DFT results

According to PW91, Ge2Sc2STe4 (Cm) (remark: doubtful: it includes the strain energy of another functional's geometry) has a formation enthalpy of -0.76 eV per atom.

At the r²SCAN+rVV10+SOC level, WSnS4 (P3m1) (remark: doubtful: it includes the strain energy of another functional's geometry) shows a formation enthalpy of -0.51 eV per atom.

At the DFT-PBE level, GeWO5 (I4mm) shows a formation enthalpy of -1.70 eV per atom.

According to DFT-PBEsol, Ir3TiSi3Ge (Pm) (remark: doubtful: it includes the strain energy of another functional's geometry) has a formation enthalpy of -0.59 eV per atom.

According to DFT-PBE, ordered Hf0.5Zr0.5O2 (R-3m) has a formation enthalpy of -3.46 eV per atom.

According to DFT (r2SCAN), CuPtIr (P3m1) (remark: doubtful: it includes the strain energy of another functional's geometry) has a formation enthalpy of 0.04 eV per atom.

At the PET-MAD-S 1.6 (machine-learned potential) level, InSc5N6 (P2/m) shows a formation enthalpy of -1.84 eV per atom.

According to r²SCAN+D3(BJ), AsSbSe2Te (P2/m) has a formation enthalpy of -0.09 eV per atom.

According to MACE-MPA-0+D3(BJ) (machine-learned potential), ordered Hg0.375Zn0.625O (Pm) has a formation enthalpy of -1.09 eV per atom.

According to PET-OMat-S (machine-learned potential), orthorhombic germanium monoselenide (remark: doubtful: it includes the strain energy of another functional's geometry) has a formation enthalpy of -0.22 eV per atom. In the lab, it shows a formation enthalpy of -50.3 kJ/mol (298.15 K).

According to DFT-PBEsol, PtCrO2 (C2/m) has a formation enthalpy of -1.37 eV per atom.

At the RPBE+D3 level, alpha-silicon nitride (remark: doubtful: it includes the strain energy of another functional's geometry) shows a formation enthalpy of -1.07 eV per atom. As measured, it has a formation enthalpy of -850.9 kJ/mol (α).

At the DFT (r2SCAN) level, ReW2Ta (F-43m) shows a formation enthalpy of -0.18 eV per atom.

According to DFT-PBE, Sn2BiKO6 (Amm2) (remark: doubtful: it includes the strain energy of another functional's geometry) has a formation enthalpy of -1.35 eV per atom.

At the DFT (LDA) level, ordered Si0.5Ge0.5O2 (Cmmm) shows a formation enthalpy of -2.61 eV per atom.

At the DFT (LDA) level, ordered IrGe0.125Si0.875 (R3) (remark: doubtful: it includes the strain energy of another functional's geometry) shows a formation enthalpy of -0.58 eV per atom.

According to DFT-PBE, SnH (P4_2/mmc) has a formation enthalpy of 0.44 eV per atom.

At the DFT-PBEsol level, Ni2Pt3Co2Fe (P4mm) shows a formation enthalpy of -0.04 eV per atom.

At the PET-OMat-S (machine-learned potential) level, NiVSi (F-43m) shows a formation enthalpy of -0.36 eV per atom.

At the DFT-PBEsol level, Al4NP2As (R3m) (remark: doubtful: it includes the strain energy of another functional's geometry) shows a formation enthalpy of -0.50 eV per atom.

At the MACE-MPA-0 (machine-learned potential) level, CsCl-type MnRh shows a formation enthalpy of -0.23 eV per atom.

According to MACE-MPA-0 (machine-learned potential), Bi4PbTe7 (P-3m1) (remark: doubtful: it includes the strain energy of another functional's geometry) has a formation enthalpy of -0.30 eV per atom. When Bi4PbTe7 (P-3m1) is measured, the formation enthalpy is -0.193 eV/atom.

According to DFT (LDA), TiPd2NiSi4 (Pm) (remark: doubtful: it includes the strain energy of another functional's geometry) has a formation enthalpy of -0.53 eV per atom.

According to PET-OMat-S (machine-learned potential), GaPt2 (P-62m) has a formation enthalpy of -0.46 eV per atom.